{"formula": "GdCuGe", "sg": "P63/mmc", "case": "Sn substituting for Ge, 1 in 8", "xc": "N12", "remark": "doubtful: it includes the strain energy of another functional's geometry", "substitution energy [eV]": 0.44}
{"formula": "Cs2LiPO4", "sg": "Cmc21", "case": "Pt on the Li site, 1-in-4 replacement", "xc": "HSE06", "substitution energy [eV]": 5.43}
{"formula": "LiNbO3-type ZnTiO3", "sg": "R3c", "case": "Be substituting for Zn, 1 in 8", "xc": "PBEsol", "substitution energy [eV]": -1.62}
{"formula": "Ti2Sn", "sg": "P63/mmc", "case": "Be on the Sn site, 1-in-12 replacement", "xc": "PET-OMAD-S (machine-learned potential)", "substitution energy [eV]": 1.18}
{"formula": "AgCuAl6", "sg": "Fm-3m", "case": "Pt on the Cu site, 1-in-4 replacement", "xc": "WC", "remark": "doubtful: it includes the strain energy of another functional's geometry", "substitution energy [eV]": -1.78}
{"formula": "La2AlSi", "sg": "Pmc21", "case": "Ge on the Si site, 1-in-8 replacement", "xc": "GAM", "remark": "doubtful: it includes the strain energy of another functional's geometry", "substitution energy [eV]": -0.26}
{"formula": "NbMo3SSe7", "sg": "P3m1", "case": "Cl on the S site, 1-in-4 replacement", "xc": "HSE06", "remark": "doubtful: it includes the strain energy of another functional's geometry", "substitution energy [eV]": 0.97}
{"formula": "Ir2CoNiAl4", "sg": "P4/mmm", "case": "Au on the Ni site, 1-in-4 replacement", "xc": "r²SCAN", "substitution energy [eV]": 0.96}